beta-silicon nitride, sulfur replacing nitrogen (S_{N}), on the N site with 3 Si neighbours at a mean 1.74 Å, net spin 1 μB at charge -2 and 0 μB at charge -3, in a metastable form at charge -3 by HSE06 (remark: it has rearranged away from the named sites; one charge is never the lowest (negative U); such values missed their lab check) → ΔE_rel at q = -2, initial geometry q = -3 1.06 eV, electron–phonon coupling strength (Huang–Rhys factor) in charge state -2, from the geometry of charge state -3 30, ħΩ (charge -2, -2/-3 configuration coordinate) 30 meV, ΔE_rel at q = -3, initial geometry q = -2 1.02 eV, electron–phonon coupling strength (Huang–Rhys factor) in charge state -3, from the geometry of charge state -2 22, ħΩ (charge -3, -2/-3 configuration coordinate) 39 meV
monoclinic hafnia (P21/c), fluorine replacing oxygen (F_{O}), on the O site with 3 Hf neighbours at a mean 2.08 Å, net spin 1 μB at charge 0 and 0 μB at charge -1 by HSE06 (remark: such values missed their lab check) → ΔE_rel at q = 0, initial geometry q = -1 0.79 eV, electron–phonon coupling strength (Huang–Rhys factor) in charge state 0, from the geometry of charge state -1 22, ħΩ (charge 0, 0/-1 configuration coordinate) 27 meV, ħΩ (charge -1, 0/-1 configuration coordinate) 26 meV
low quartz (silica), osmium replacing silicon (Os_{Si}), net spin 0 μB at charge 0 and 1 μB at charge -1, in a metastable form at charge -1 by DD-r²SCAN (remark: the spin is unsure; a lower electronic state was found; such values missed their lab check) → ΔE_rel at q = 0, initial geometry q = -1 2.18 eV, electron–phonon coupling strength (Huang–Rhys factor) in charge state 0, from the geometry of charge state -1 98, ħΩ (charge 0, 0/-1 configuration coordinate) 19 meV, ΔE_rel at q = -1, initial geometry q = 0 1.96 eV, electron–phonon coupling strength (Huang–Rhys factor) in charge state -1, from the geometry of charge state 0 65, ħΩ (charge -1, 0/-1 configuration coordinate) 26 meV
α-aluminum oxide, ruthenium at an interstitial site (Ru_{i}), net spin 2 μB at charge +4 and 1 μB at charge +3 by DD-r²SCAN (remark: the same atoms are lower as another defect; it has rearranged away from the named sites; an unsure charge correction; such values missed their lab check) → ΔE_rel at q = +4, initial geometry q = +3 1.10 eV, electron–phonon coupling strength (Huang–Rhys factor) in charge state +4, from the geometry of charge state +3 14, ħΩ (charge +4, +4/+3 configuration coordinate) 69 meV, ΔE_rel at q = +3, initial geometry q = +4 1.14 eV, electron–phonon coupling strength (Huang–Rhys factor) in charge state +3, from the geometry of charge state +4 14, ħΩ (charge +3, +4/+3 configuration coordinate) 71 meV
wurtzite gallium nitride (P63mc), indium–vacancy defect pair (In_{Ga}–V_{N}), net spin 0 μB at charge +3 and 1 μB at charge +2 by r²SCAN (remark: one charge would lose its carrier to a band; from an extrapolated curve; such values missed their lab check) → ΔE_rel at q = +3, initial geometry q = +2 0.60 eV, electron–phonon coupling strength (Huang–Rhys factor) in charge state +3, from the geometry of charge state +2 33
diamond cubic silicon, substitutional chlorine atom (Cl_{Si}), net spin 0 μB at charge +1 and 1 μB at charge 0 by HSE06 (remark: the spin is unsure; may be a broken-symmetry spin state; such values missed their lab check) → ΔE_rel at q = +1, initial geometry q = 0 0.17 eV, electron–phonon coupling strength (Huang–Rhys factor) in charge state +1, from the geometry of charge state 0 9.3, ħΩ (charge +1, +1/0 configuration coordinate) 18 meV, ΔE_rel at q = 0, initial geometry q = +1 0.10 eV, electron–phonon coupling strength (Huang–Rhys factor) in charge state 0, from the geometry of charge state +1 5.4, ħΩ (charge 0, +1/0 configuration coordinate) 18 meV
4H-SiC (P63mc), interstitial W, net spin 0 μB at charge +4 and 1 μB at charge +3 by HISS (remark: an unsure charge correction; such values missed their lab check) → ΔE_rel at q = +4, initial geometry q = +3 0.57 eV, electron–phonon coupling strength (Huang–Rhys factor) in charge state +4, from the geometry of charge state +3 19, ħΩ (charge +4, +4/+3 configuration coordinate) 27 meV, ΔE_rel at q = +3, initial geometry q = +4 0.66 eV, electron–phonon coupling strength (Huang–Rhys factor) in charge state +3, from the geometry of charge state +4 22, ħΩ (charge +3, +4/+3 configuration coordinate) 27 meV
InGaZnO4 (P2/m), Sb on Ga's site, with its cations ordered, net spin 0 μB at charge +2 and 1 μB at charge +1 by HISS (remark: one charge is never the lowest (negative U); from an extrapolated curve; such values missed their lab check) → ΔE_rel at q = +1, initial geometry q = +2 1.25 eV, electron–phonon coupling strength (Huang–Rhys factor) in charge state +1, from the geometry of charge state +2 40